First-principles data

zinc-blende GaAs (F-43m), Si on As's site next to a vacancy of As, charge -1, spin 1/2, about C1 symmetry, nucleus: As with 4 Ga at 2.45 to 2.49 Å, 2.49 Å from the atom with the most spin | r2SCAN on HSE06 geometries (remark: this charge is never the stable one) | quadrupole coupling eQVzz/h of ⁷⁵As: 24.0 MHz | net spin on the atom (in its Voronoi cell): 0.058 electrons
argutite (GeO₂), N-for-O substitution next to an As-for-Ge substitution, charge +1, spin 1/2, about Cs symmetry, nucleus: As with 5 O at 1.81 to 1.86 Å and 1 N at 1.88 Å, part of the defect, 1.88 Å from the atom with the most spin | HSE06 | quadrupole coupling eQVzz/h of ⁷⁵As: -65.1 MHz | field-gradient asymmetry η: 0.57 | net spin on the atom (in its Voronoi cell): -0.008 electrons | net s spin on the atom (in its PAW sphere): -0.005 electrons | net p spin on the atom (in its PAW sphere): -0.010 electrons
4H-CSi (P6₃mc), Sc-for-Si substitution next to an As-for-Si substitution, 4H polytype, charge +1, spin 1/2, on the hexagonal site of Si and the quasi-cubic site of Si, about Cs symmetry, nucleus: As with 4 C at 1.88 to 1.94 Å, part of the defect, 5.11 Å from the atom with the most spin | HSE06 | quadrupole coupling eQVzz/h of ⁷⁵As: -21.1 MHz | field-gradient asymmetry η: 0.23 | net spin on the atom (in its Voronoi cell): 0.000 electrons